DFT results

Calculations on In2Au2CuMgY3 (Amm2) with r2SCAN meta-GGA yield a C11 of 93.7 GPa, a C12 of 84.9 GPa, a C13 of 68.8 GPa, a C22 of 123 GPa, a C23 of 50.3 GPa and a C33 of 135 GPa.

Calculations on ZnScAlS4 (Imma) with r2SCAN meta-GGA yield a C11 of 149 GPa, a C12 of 39.2 GPa, a C13 of 65.9 GPa, a C22 of 154 GPa, a C23 of 71.0 GPa and a C33 of 123 GPa.

With r2SCAN meta-GGA, we obtain for SrCuP2O7 (P21/c) a C44 of 38.3 GPa, a C55 of 47.7 GPa, a C66 of 45.8 GPa, a C15 of -14.7 GPa, a C25 of -11.9 GPa and a C35 of -7.5 GPa.

Calculations on NiY6Se5 (C2/m) with r2SCAN meta-GGA yield a C11 of 125 GPa, a C12 of 32.9 GPa, a C13 of 43.8 GPa, a C22 of 125 GPa, a C23 of 42.9 GPa and a C33 of 111 GPa.